DFT results

r2SCAN+rVV10 gives individual Mg atom on a free-standing 1H-MoTe₂ membrane with a single-atom Mo vacancy (transition-state structure for through-plane migration across the sheet) (remark: the spin state depends on the k-mesh) an atomic moment of magnesium by Hirshfeld analysis of 0.02 Bohr magnetons and a total magnetization of 2 Bohr magnetons.
r2SCAN+rVV10 with PBEsol's Born charges and ε∞ predicts that an anatase TiO₂ supercell of 12 formula units containing 4 Sb substituted for Ti and 1 Ti vacancy (space group P1, lowest-energy configuration sampled, fully relaxed at zero pressure, a ≤ b in the parent anatase frame, single domain, strain held fixed, 0 K) (remark: this method missed its lab check) has a secant permittivity along a between ±1 MV/cm of 24.4, a field-induced polarization along a at 1 MV/cm (stiffer sense) of 2.06 μC/cm2, an energy storage density (ESD) at 1 MV/cm in the stiffer of the ±a directions of 1.03 J/cm³, a dielectric polarisation induced along a by a 1 MV cm⁻¹ field in the higher-permittivity sense of 2.08 μC/cm2 and an energy storage density at 1 MV/cm along the a axis, in the softer sense of 1.04 J/cm³.
DFT-HSE06 gives the phosphorus interstitial (Pᵢ) in orthorhombic YF₃ (atoms exchanged with reservoirs of the pure elements) (remark: a lower state may be missing; an unsure finite-size correction; not checked against measurements) a formation energy at the VBM for charge state +5 of -16.41 eV.
r2SCAN+rVV10 predicts that a gain peak (mostly the rock of CH3 bonded to N; the lower in wavenumber of 2 such) in the infrared difference spectrum (after less before, reacting groups only, field normal to the surface, 20 cm-1 line width) of the step O-H* + Hf(NMe2)4 → O-Hf(NMe2)3* + HNMe2 on AlN(10-10), with one OH on each top Al and one H on each top N (0.9 nm² cell) (remark: noisy force constants; the product may have lower forms) has a ν̃_harm of 1079 cm⁻¹.
PBEsol at r2SCAN's lattice predicts that Al on Ga's site next to interstitial N in wurtzite GaN in P63mc (charge 0, C1 symmetry, local vibrational mode: the 3rd highest of 6, in a phonon gap) (remark: its lab check passed, but had no case like this) has a ν_harm of 453 cm⁻¹.
DFT-HSE06 gives the hafnium-nitrogen pair (Hf_Si–N_O) in α-quartz SiO₂ in P3₂21, trigonal (charge +2, spin 1/2, about C1 symmetry, nucleus: Si with 4 O at 1.58 to 1.74 Å, 2.74 Å from the atom with the most spin) (remark: the isotropic part lacks core polarization) a weakest principal silicon-29 hyperfine coupling of 4.05 MHz, a ²⁹Si A-tensor principal component of second-largest magnitude of 7.31 MHz and a ²⁹Si A-tensor eigenvalue of greatest magnitude of 7.44 MHz.
ωB97M-V/SMD//B3LYP-D4 gives the third transition state in the aqueous oxidation of the Si-Ge bond of Si(OH)-Ge at a corner of a ten-atom cage cut from silicon and capped with H, as on a (111) face, with Si elsewhere (a cluster model of SiGe) by H2O2 (3 further explicit waters, etchant at 1 mol/L, multistep oxidation; at this point: Ge-O forms, Si-Ge breaks, O-O breaks and 3 H transfers) a WBI(Si–Ge_leaving) of 0.62, a central Si atomic charge (IAO) of 0.78 e and an intrinsic atomic orbital (IAO) charge of the departing germanium of -0.01 e.
r2SCAN+rVV10 on r2SCAN geometries gives an interstitial Ge atom in a-SiC:H with 42% H (E_F = (E_VBM + E_CBM)/2) (remark: not checked against measurements; the glass is a bond-switching model; no lower charge was tried) an equilibrium charge state of 0.00 e.
r2SCAN with semicore states predicts that a Zn atom (bonded to 4 O at 1.94 to 2.04 Å) in amorphous In-Ga-Zn oxide (In:Ga:Zn = 1:3:6) (defect-free, quenched sample 5) (remark: such values missed their lab check; a learned potential made the glass; the sign means little, as η is near 1) has a ⁶⁷Zn quadrupolar coupling constant C_Q of 19.1 MHz.
PBE0-D3(BJ)/SMD//B3LYP-D4 gives the aqueous cleavage of the Si-O bond of Si(OH)3-OPO(OH)2 (a cluster model of phosphosilicate glass) by water (helped by NH3) (3 further explicit waters, etchant at 1 mol/L, associative path) (remark: this method missed its lab check; the change with temperature is unreliable) a log10 k (Eyring, per bond, k in s⁻¹, 80 °C, 1 M etchant) of 5.1.
DFT-HSE06 gives ZrO₂:(Zn,Mo) in the polar Pca2₁ phase, on 6.25% and 6.25% of cation sites respectively (zero external stress, one Zr₂₈Zn₂Mo₂O₆₄ SQS supercell, one domain, index 1 for the long axis and 3 for the polar axis, pointing along P relative to fluorite) (remark: not checked against measurements) an e33 of -1.93 C/m2, an e31 of -3.18 C/m2, an e32 of -2.46 C/m2, an e15 of -0.43 C/m2 and an e24 of 0.61 C/m2.
r2SCAN+rVV10 predicts that the reaction AlEt3 → AlEt2* + Et* (dissociative adsorption) on bare TiN(100) (1.16 nm² cell) (remark: this method missed its lab check on barriers) has a surface reaction barrier from the adsorbed reactant, E_act of 1.32 eV, a ΔE‡ measured from the infinitely separated reactants of -0.98 eV and an activation energy for the back reaction of 0.03 eV.